Computed values

According to r²SCAN-L, InGa4PAs4 (R3m) (remark: doubtful: it includes the strain energy of another functional's geometry) has a heat of formation of -0.39 eV per atom.